When free-standing 2H-WS2 ML with Ni at one W site and an H atom adsorbed beside it is calculated with HSE06 (remark: such sites, shapes and spins missed their lab check), the d(H–S) to the nearest neighbour at q = -1 is 1.35 Å, the H height above the top atomic layer in charge state -1 is 1.11 Å, the net Bader charge of H in the -1 charge state is -0.02 e, the N_↑ − N_↓ (q = -2) is 1 μ_B, the d(Ni–S) to the nearest neighbour at q = -2 is 2.26 Å and the net Bader charge of Ni in the -2 charge state is 0.64 e.